Calculated properties

clean hexagonal La2O3(0001) after uptake of 7.5 HBr/nm² (surface area of 1.20 nm² per cell) was studied in r2SCAN+rVV10 (remark: a rebuilt layer, which a real surface needn't reach), where its highest occupied state of the slab's upper half relative to the vacuum level equals -7.03 eV and its LUMO level of the upper half of the slab relative to vacuum equals -2.58 eV.